clean W(110) compared with amorphous SiO2 with an OH density of 4.1 nm⁻², initial uptake of HfI4 after the inhibitor acetic acid (100 Pa; a full layer wherever it stays), precursor at 10 Pa by transition-state theory on r²SCAN+rVV10 (no better than guessing on published processes) (remark: this method missed its lab check on sticking probabilities; first steps on ideal surfaces, not a film's selectivity; one patch of a glass that a learned potential made; the reference surface relaxed to a lower form; the slab has a lower form; this approach missed its lab check on selectivity; uptake on SiO2 may be too high; uptake on W(110) may be too low) => orders of magnitude by which uptake on W(110) is faster than on SiO2 at 150 °C -49.3, orders of magnitude by which uptake on W(110) is faster than on SiO2 at 250 °C -40.9